First-principles data

Formula; Symmetry; Case; Theory; Result
MgTlO6I; P312, #149; at 16 GPa; DFT-HSE06; calculated energy gap 2.77 eV
HfTiMoAu; P4mm, #99; -; DFT-PBEsol; "Fermi-surface average of v_F 3.857 10⁵ m/s; G_Hill 51.05 GPa; Young's modulus (Voigt–Reuss–Hill average) 139.1 GPa; C11 256.7 GPa; C12 130.8 GPa; C13 129.2 GPa"
AgAlSeTe; I212121, #24; -; PET-MAD-S 1.6 (machine-learned potential); bulk modulus B 49 GPa
Ta7Cr; Cmmm, #65; -; optB88-vdW; mean density of states in a window of roughly ±0.2 eV centred on E_F 1.318 states/eV per atom
CsGeAs; P3m1, #156; -; DFT-r2SCAN; "theoretical density 4.955 g/cc; average nearest-neighbor distance 2.919 angstrom; cell parameter a 4.025 angstrom; unit-cell parameter c 6.699 angstrom; average of the 6 shortest interatomic distances from the Cs site 3.620 angstrom"
Ni5SiAs; P4/mmm; +0.5% uniaxial strain along [001]; HSE03; volume per atom 11.5 Å3/atom
Mg2Zn5Te7; R3m; -; PET-OMat-S (machine-learned potential); enthalpy of formation -0.58 eV atom⁻¹
ScTiAl6; P-6m2, #187; -; DFT-r2SCAN; electrical resistivity at 300 K 21.6 μΩ cm
Sc4RhIn; P4/mmm, #123; -; r²SCAN+D3(BJ); enthalpy of formation -0.56 eV atom⁻¹
CrAlF6; R-3, #148; -; PBEsol+U+SOC; effective mass of electrons 2.54 m₀
MgHfZnGa; Pmmm, #47; -; DFT-PBEsol; volume per atom 17.1 Å3/atom
HfPtGe; P63mc, #186; -; DFT-r2SCAN; "mean density of states in a window of roughly ±0.2 eV centred on E_F 0.234 states/eV per atom; energy per atom referenced to the F-43m structure 120.5 meV per atom"